CuHf<sub>18</sub>B<sub>35</sub> (P-6m2), NM calculation by r²SCAN => energy of formation -1.02 eV/atom
Ti4Pt4Ge3Sb (P-43m) by r²SCAN => energy of formation -0.89 eV/atom